DFT results

Au₄BaSn₂Sr₃ (C2, #5) | DFT-r2SCAN | mean distance from Ba to its 15 nearest neighbours 3.670 Å | mean distance from Sr to its 15 nearest neighbours 3.647 Å